Compound & System & Method & Remark & log10 of the reaction rate per bond in 1/s from the Eyring equation at 80 °C with 1 M etchant & log10 of the reaction rate per bond in 1/s from the Eyring equation at 160 °C with 1 M etchant \\
\hline
Si–N bond rupture upon H3PO4 attack on the silicon nitride model compound Si(NH2)3-NHSi(OH)3 in aqueous media & 1 M etchant, 3 more waters treated explicitly, associative channel & ωB97M-V/C-PCM//B3LYP-D4 & this method missed its lab check; the change with temperature is unreliable; probably overstates the barrier, as another protonated group would leave first; ωB97M-V's Si-N barriers are far below those from measured etch rates & 3.2 & 4.7 \\